Crystal, Space group, System, Functional, Remark, Calculated band gap [eV]
hexagonal YZrNi4Al2, P-6m2, lattice parameters set to ScZrNi4Al2 values, HSE06, -, 0.0
orthorhombic Cu3Zn5, Cmmm, lattice parameters set to Pt3Zn5 values, r²SCAN, -, 0.0
trigonal LuInW2O8, P-3m1, lattice parameters set to ScInW2O8 values, DD-r2SCANH, doubtful: the result may owe much to the strain of another method's geometry, 6.0
Zr3Rh2AuAl3, P-62m, -, HSE06, -, 0.0